DFT results

r2SCAN predicts that Fe2Pd8Ge [C2/m] has a cell volume per atom of 14.6 A^3/atom.

r2SCAN gives Sr3CdPdO6 [R-3c] a cell volume per atom of 14.1 A^3/atom.

r2SCAN+rVV10 gives Tl2TeBr [Cmcm] a cell volume per atom of 32.9 A^3/atom.

r2SCAN predicts that Y3Pd3Al [Cmcm] has a cell volume per atom of 21.6 A^3/atom.

r2SCAN gives Ca2MgIr2In3 [Cm] a cell volume per atom of 22.3 A^3/atom.

r2SCAN gives Sr5(O2)(PO4)3 [P63/m] a cell volume per atom of 13.7 A^3/atom.

r2SCAN gives Na2Cu2PuS4 [C2/m] a cell volume per atom of 19.9 A^3/atom.

r2SCAN gives La3Cu2Zn7 [R-3m] a cell volume per atom of 18.9 A^3/atom.